Computed values

With DFT-HSE06, we obtain for ordered Hg0.5Zn0.5O (I-42d, #122) a theoretical E_g of 0.28 eV.
Calculations on MnRhPtGa (F-43m, #216) with DFT-PBEsol yield a theoretical E_g of 0.00 eV.
Calculations on KY2F7 (Cmmm, #65) with r2SCAN+D3(BJ)-ATM (remark: doubtful) yield a hole conductivity effective mass (directional harmonic mean) of 1.966 m_e.
With DFT-HSE06, we obtain for Cu2HgSiSeS2Te (Cm, #8) (-1.5% axial strain in the [100] direction) a longest Se bond length in the first coordination shell of 2.603 Å and an average strain perpendicular to the loading direction of 0.427 %.